First-principles data

We ran mBJ on a neutral Ge vacancy (site 2 of 3) in Ge3Si3N8 in Pm (28-atom cell) and found that its total magnetization of the cell is 4 μB and its maximum local spin moment is 0.902 μB.
When neutral Li_i in ZrPtSi in F-43m (24-atom supercell) is calculated with r²SCAN (remark: doubtful), the total magnetization of the cell is 0.255 μB and the maximum local spin moment is 0.013 μB.
We ran PBE+D3 on neutral Va_Bi in alpha-NaFeO2-type KBiS2 (28-atom supercell) and found that its total magnetization of the cell is 3.002 μB and its maximum local spin moment is 0.129 μB.
When neutral Va_Al in cubic AlAs (32-atom supercell) is calculated with PBE (remark: doubtful: the moment doesn't fit the electron count, so bands are partly filled on this k-mesh), the total magnetization of the cell is 1.888 μB and the maximum local spin moment is 0.163 μB.